Simulation summary

SOGGA gives neutral Ru_Ti (site 3 of 3) in Ti5Ru2C3 [R-3m] (40 atoms/cell) a DOS near EF (about ±0.4 eV) of 0.546 states/eV per atom.
HSE06 hybrid DFT predicts that Te substituting for Se in Sc5Se4S [I4/m] (1 in 12) has a DOS near EF (about ±0.4 eV) of 0.325 states/eV per atom.
r2SCAN meta-GGA gives Li_Pd (site 2 of 3) in La2Pd4AgSi3 [P-4m2] (1 in every 16 substituted) a DOS near EF (about ±0.4 eV) of 0.530 states/eV per atom.
MS1 predicts that CrB-type ScSi has a DOS near EF (about ±0.4 eV) of 0.482 states/eV per atom.
HSE12 predicts that neutral Va_Ge in SrRhGeSi2 [I4mm] (25 atoms/cell) has a DOS near EF (about ±0.4 eV) of 0.312 states/eV per atom.
r2SCAN+SOC predicts that neutral Ti_Ta in TiTaAlN [P-6m2] (32 atoms/cell) has a DOS near EF (about ±0.4 eV) of 0.401 states/eV per atom.
DFT (PBEsol) gives Pd_Mo in Mo2Ga2C [P6_3/mmc] (1 in every 16 substituted) a DOS near EF (about ±0.4 eV) of 0.381 states/eV per atom.
r2SCAN meta-GGA gives Sb_Ge (site 2 of 2) in Y8Ge5S [I-4] (1 in every 10 substituted) (remark: doubtful: the cells may differ in a second way, such as a distortion that only some of them made, so their differences needn't come from the stated change) a DOS near EF (about ±0.4 eV) of 0.654 states/eV per atom.
TASK predicts that CaAg2 [Imma] has a DOS near EF (about ±0.4 eV) of 0.357 states/eV per atom.
optB88-vdW gives a neutral Ti-on-Ru antisite in Ba2TiRuO6 [P4/mmm] (40-atom cell) a DOS near EF (about ±0.4 eV) of 0.360 states/eV per atom.
HSE06 hybrid DFT gives VRh2Pt [Ama2] a DOS near EF (about ±0.4 eV) of 0.581 states/eV per atom.
HSE06 hybrid DFT gives Ag_Au in L10 AuCu [P4/mmm] (dopant: Ag, 12.5%) a DOS near EF (about ±0.4 eV) of 0.224 states/eV per atom.